Computed values

Formula & Space group & Case & Theory & Remark & Result & measured \\
\hline
Ba3Ti2SnO9 & Cmmm & - & rigid-ion Morse (force field) & - & volume 13 Å³/atom & - \\
HfTiSi2 & Cmmm & - & PW91 & - & density of states within about 0.2 eV of the Fermi level 0.525 states/eV per atom & - \\
monoclinic ordered PtSi0.25Ge0.75 & Pm, no. 6 & - & PBEsol & - & density of states within about 0.2 eV of the Fermi level 0.458 states/eV per atom & - \\
rhombohedral GeTe & - & +1.6% (0001) biaxial strain, out-of-plane dimension fixed & PBEsol & - & energy relative to the unstrained cell 4.826 meV/atom; mean in-plane stress, positive in tension 1.872 GPa & - \\
CdCl2-type CoCl2 & - & -2.25% (0001) biaxial strain, out-of-plane dimension fixed & rev-vdW-DF2 & - & largest spin moment on one atom 2.466 μB; energy relative to the unstrained cell 7.444 meV/atom; mean in-plane stress, positive in tension -2.392 GPa & unstrained CoCl2 (rhombohedral, R-3m): ordered moment 3.1 μB (for Co, neutron diffraction) \\
cubic perovskite CsSrF3 & - & - & PBEsol & - & formation energy -3.4 eV/atom & - \\
Pt4Pb7Sb & R3 & - & PET-MAD-S 1.6 (machine-learned potential) & - & lowest optical phonon at the zone centre (negative if imaginary) 15.85 cm⁻¹ & - \\
trigonal ScGaSb2 & P3m1, no. 156 & - & LDA & without LO-TO splitting & highest zone-center phonon frequency 237 cm-1 & - \\
rhombohedral ordered CdS0.6Se0.4 & R3m, no. 160 & - & MACE-MPA-0 (machine-learned potential) & - & volume 28 Å³/atom & - \\
cubic CdAl2O4 & Fd-3m, no. 227 & at the lattice parameters of ZnAl2O4 & LDA & - & mean electron effective mass 0.36 m_e & - \\
In2GaSe4 & - & two-dimensional crystal, in-plane ε_xx = ε_yy = -1.5% & PBE+D3(BJ) & doubtful & work function 4.1 eV & - \\
ringwoodite (Mg2SiO4) & - & uniaxially strained by -0.8% along [110] & PBEsol & - & density 3.562 g/cm³; mean distance to the nearest neighbour 1.782 Å; shortest distance from Mg to its first shell of neighbours 2.055 Å; longest distance from Mg to its first shell of neighbours 2.069 Å; mean transverse strain 0.183 % & unstrained Mg2SiO4 (ringwoodite, Fd-3m): density 3.56 g/cm³ (calculated (X-ray) density, Mg end-member) \\